First-principles data

[DFT (PBEsol)] CaLaAuCd in F-43m, #216, lattice fixed to that of CaLaAuZn: mean NN distance = 3.164 Å, avg. NN distance at the Cd site (8 neighbors) = 3.164 Å
[DFT (PBEsol)] TlAsP2Se6 in P21, on the lattice of TlAsP2S6: mean NN distance = 2.318 Å, average distance from the Se site to its first coordination shell = 2.245 Å
[HSE06 hybrid DFT] 8H-SiC, [11-20]–[1-100] shear strain: +5.4%: mean NN distance = 1.864 Å, shortest C–X distance (X in the first shell) = 1.863 Å, maximum first-shell C–neighbour separation r_max = 1.902 Å
[r2SCAN meta-GGA] HfRu3C in Pm-3m, #221, +1.6% (110) biaxial strain, out-of-plane dimension fixed: mean NN distance = 2.214 Å, shortest Hf–X distance (X in the first shell) = 2.870 Å, maximum first-shell Hf–neighbour separation r_max = 2.916 Å
[r2SCAN meta-GGA] MAX-phase Mo2GaC, [1-100]–[11-20] shear strain: +6.75%: mean NN distance = 2.248 Å, shortest Mo–X distance (X in the first shell) = 2.085 Å, maximum first-shell Mo–neighbour separation r_max = 2.151 Å
[r2SCAN meta-GGA] VTaSi in I4/mmm, #139, lattice fixed to that of ZrTaSi: mean NN distance = 2.742 Å, avg. NN distance at the V site (5 neighbors) = 2.755 Å
[r2SCAN meta-GGA] AgRhSe2 in R-3m, #166, lattice fixed to that of NaRhSe2: mean NN distance = 2.644 Å, avg. NN distance at the Ag site (6 neighbors) = 2.946 Å
[r2SCAN meta-GGA] TaV2Ni6Hg3 in Cmmm, #65, lattice fixed to that of TaV2Ni6Zn3: mean NN distance = 2.462 Å, avg. NN distance at the Hg site (12 neighbors) = 2.623 Å
[rev-vdW-DF2] SnPtS2Te2 in P2/m, +2.4% biaxial strain in the (001) plane, other dimensions held: mean NN distance = 2.568 Å, shortest Pt–X distance (X in the first shell) = 2.418 Å, maximum first-shell Pt–neighbour separation r_max = 2.726 Å
[r2SCAN meta-GGA] Ga4CO4 in Cmc21, #36, lattice fixed to that of Al4CO4: mean NN distance = 1.835 Å, avg. NN distance at the Ga site (4 neighbors) = 1.858 Å
[r2SCAN meta-GGA] Ga5AlN2As4 in Cm, #8, uniaxial ε_[001] = +3%, ε_⊥ = 0: mean NN distance = 2.185 Å, shortest As–X distance (X in the first shell) = 2.387 Å, maximum first-shell As–neighbour separation r_max = 2.605 Å